Simulation summary

a shorted capacitor of tetragonal (P4mm) BaTiO3 (001) between RuO2-ended SrRuO3(001) electrodes, 17 cation planes thick, ending in BaO, at -2% biaxial strain, cubic perovskite SrRuO3 strained to fit the film, abrupt single-domain model
functional: r2SCAN+rVV10
remark: not checked against measurements; carriers spilled into the film in r2SCAN+rVV10, so barriers and fields reflect a pinned band edge, not the interface
bulk-normalized out-of-plane polarization at the film's midplane: 78 %